formula & space group & method & HSE06 SHC [ħ/e S/cm] & SHC for spin along the spin-current direction (HSE06) [ħ/e S/cm] \\
\hline
SrIrP & P213 & HSE06, intrinsic part, bands filled at 300 K & 246 & 1 \\
Pd5Au3 intermetallic & No. 65 & HSE06, intrinsic part, bands filled at 300 K & 595 & 146 \\
Y2Pd7Al12 & P-6 & HSE06, intrinsic part, bands filled at 300 K & 8 & 366 \\
laitakarite (Bi4Se3) & - & HSE06, intrinsic part, bands filled at 300 K & 375 & 134 \\
CaZn2Sb2 & P-3m1 & HSE06, intrinsic part, bands filled at 300 K & 2 & 0 \\
Cr2B & I4/mcm & HSE06, intrinsic part, bands filled at 300 K & -473 & 281 \\
delta-Sb2Te & - & HSE06, intrinsic part, bands filled at 300 K & 307 & 168 \\
Ba2Bi3 & Immm & HSE06, intrinsic part, bands filled at 300 K & 81 & 244 \\